Simulation summary

| crystal | symmetry | system | experiment | method | calculated VBM–CBM gap [eV] |
|---|---|---|---|---|---|
| CdTe | - | under 3 GPa pressure | CdTe (cubic, F-43m) at ambient pressure: band gap 1.45 eV | DFT (r2SCAN) | 1.37 |
| HfPtSi | F-43m | - | - | GW (G0W0@PBE) | 1.69 |
| antifluorite Na2O | - | - | - | HSE06@PBE | 3.48 |
| rock-salt CsF | - | under 4 GPa pressure | CsF (rocksalt, Fm-3m) at ambient pressure: band gap 9.9 eV | HSE06@PBE | 7.48 |